Calculations on a Ga atom (bonded to 4 O; 3.84 Å from the defect) at an O vacancy (charge +2; the missing O was bonded to 2 In, 1 Ga and 1 Zn; nearest metals Ga at 2.1 Å, In at 2.4 Å, Zn at 2.6 Å, In at 2.8 Å and Zn at 3.2 Å) in amorphous InGaZnO4 with DFT (r2SCAN) (remark: such values missed their lab check; a learned potential made the glass; includes a lasting rearrangement of the glass) yield a ⁷¹Ga quadrupole coupling C_Q (eQV_zz/h) of 21.6 MHz and a η_Q of 0.61.